First-principles data

NiRhVZn(110) (P4mm, tetragonal) (film thickness 7.7 Å) was studied in PBEsol, where its surface energy equals 2.27 J m⁻².
Within HSE03, Co6Si6Ti (P6/mmm, hexagonal) is found to have a net magnetic moment μ of 0.09 μB per atom.
Within PBEsol, Hf4N3O2 (Cm, monoclinic) is found to have an atomic volume of 12.0 A^3/atom.
A phosphorus-on-tin substitution (next to 3 Ge and 1 Si) in Ge7Si7Sn2 (Pm, monoclinic) (1 out of 4) was studied in r²SCAN, where its a-axis length equals 6.932 Å, its unit-cell parameter b equals 3.961 Å, its lattice parameter c equals 13.07 Å, its average of the 4 shortest interatomic distances from the doping site equals 2.422 Å and its relative change in volume per atom equals -1.994 %.
AgK2Se4V(100) (Fddd, orthorhombic) (film thickness 4.4 Å) was studied in HSE06, where its valence band maximum below the vacuum level equals 4.98 eV.
A neutral gallium-on-hafnium antisite in GaHf2Mn3 (R-3m, rhombohedral) (24 atoms per supercell) was studied in r2SCAN-L, where its density of states N(E) averaged over approximately EF ± 0.4 eV equals 0.983 states/eV per atom.
B substituting for O (site 2 of 2) in KSrNb2O6 (Cmmm) (1 in 18) was studied in PBEsol, where its substitutional energy equals 8.79 eV.
Within r²SCAN, the neutral magnesium vacancy (next to 10 Mg and 2 Zn) in Mg14SiZn (P-6m2, hexagonal) (32-atom supercell, elemental reference states) (remark: doubtful) is found to have a formation energy E_f of 0.77 eV.
Within r²SCAN, AlOY3 (R-3m, rhombohedral) is found to have an a-axis length of 6.671 Å, a lattice parameter c of 8.185 Å, a D_calc of 4.891 g/cm^3, a mean distance to the closest neighbouring atom of 2.555 Å and an average distance from O to its 6 nearest neighbors of 2.360 Å.
CaO6Sr5 (C2/m, monoclinic) was studied in LDA, where its lowest ω_opt(Γ) (< 0 if imaginary) equals 121.6 cm^-1.
Within LDA, Ag4Pt7(100) (C2/m, monoclinic) (film thickness 8.9 Å) (remark: doubtful: it includes the strain energy of another functional's geometry) is found to have a surface energy of 1.79 J m⁻².
Within PBEsol, Ni5Si (Pmmn, orthorhombic) is found to have an atomic volume of 10.4 A^3/atom.
Within r²SCAN, AlLaPt4Zn2 (R-3m, rhombohedral) is found to have a density of states N(E) averaged over approximately EF ± 0.2 eV of 0.420 states/eV per atom.
CCa2Fe2NP2 (Imma, orthorhombic) was studied in r²SCAN, where its average C nearest-neighbor distance equals 1.677 Å.
Ag8Cu(0001) (R-3, rhombohedral) (film thickness 6.9 Å) was studied in r2SCAN+SOC (remark: doubtful), where its work function φ equals 4.45 eV.
Within rVV10, SSe5Sn2Ta (Cm, monoclinic) is found to have an atomic volume of 26.2 A^3/atom.
Within HSE06, a neutral Ni interstitial in ZrNiSi (Pnma) (24-atom cell) (remark: doubtful: the average over energy may be far from the value at the Fermi level itself, and can even change the other way) is found to have a density of states N(E) averaged over approximately EF ± 0.4 eV of 0.302 states/eV per atom.
Within r²SCAN, the (001) surface of CrRu3 (Pmmn) (4.6 Å film) is found to have a surface energy of 2.77 J m⁻².
Within PBEsol, Au3In2Pd (C2/m, monoclinic) is found to have an a-axis length of 13.05 Å, a unit-cell parameter b of 3.765 Å, a lattice parameter c of 9.637 Å, a D_calc of 14.12 g/cm^3, a mean distance to the closest neighbouring atom of 2.794 Å and an angle β between the conventional lattice vectors a and c of 112.9 degrees.
Au2InSb(11-20) (R-3m, rhombohedral) (film thickness 10.4 Å) was studied in HSE12s, where its work function φ equals 4.54 eV.
The (001) surface of Zr4NbC4 (I4/m) (9.3 Å film) was studied in PBEsol, where its density of states N(E) averaged over approximately EF ± 0.2 eV equals 0.417 states/eV per atom.
A rhodium-on-strontium substitution (10-fold site) in Sr3V2O8 (strontium orthovanadate) (R-3m, rhombohedral) (1 out of 6) was studied in HSE06 (remark: doubtful: differences from other cells or methods may come from unequal k-meshes, smearings or other settings), where its maximum local spin moment equals 2.287 Bohr magnetons.
A phosphorus-on-nitrogen substitution (site 1 of 4) in GeN2OSi (Pc, monoclinic) (1 out of 16) was studied in r²SCAN (remark: doubtful: the cell isn't fully relaxed), where its substitutional energy equals 3.75 eV.
A phosphorus-on-oxygen substitution in Li2O (lithium oxide) (P42/mnm, tetragonal) (1 out of 8) was studied in WC (remark: doubtful: it includes the strain energy of another functional's geometry), where its substitutional energy equals 6.15 eV.
The (100) surface of CuBiS2 (Fdd2) (5.7 Å film) was studied in r²SCAN, where its valence band maximum below the vacuum level equals 4.96 eV.
Within PET-OMAD-S (machine-learned potential), a neutral magnesium-on-zinc antisite in Mg8SrZn4 (C2/m, monoclinic) (26-atom supercell, elemental reference states) is found to have a formation energy E_f of 0.34 eV.
CuPSr (P-6m2, hexagonal) was studied in HSE12s, where its density of states N(E) averaged over approximately EF ± 0.4 eV equals 0.108 states/eV per atom.
Within MACE-MPA-0 (machine-learned potential), Ti2Cr2Al7Ga5 (I-42m) is found to have an arithmetic mean of the Voigt and Reuss shear moduli of 68.93 GPa, a VRH Young's modulus of 172.0 GPa, a frequency of the highest optical mode at Γ in the computed cell of 321.5 cm^-1, a ΔH_mix relative to TiCrAl6 (P4/mmm) and TiCrGa6 (P4/mmm) of -19.83 meV per atom, a Poisson's ratio (Hill) of 0.247 and a longitudinal sound velocity vl (polycrystalline) of 6.335 km/s.
Ag4CuLa5(101) (P4/mmm, tetragonal) (film thickness 10.8 Å) was studied in vdW-DF-cx, where its density of states N(E) averaged over approximately EF ± 0.2 eV equals 1.018 states/eV per atom.
Within r2SCAN+D3(BJ)-ATM, Li2NbO3 (C2/m, monoclinic) is found to have a hole conductivity effective mass (directional harmonic mean) of 1.936 mₑ.
CuGaOS(001) (P21/c, monoclinic) (film thickness 14.7 Å) was studied in PBEsol, where its surface energy equals 0.66 J m⁻².
Within r2SCAN+D3(BJ), a neutral native bismuth interstitial in BiI2O2Y (P4mm, tetragonal) (24-atom supercell, elemental reference states) is found to have a formation energy E_f of 4.77 eV.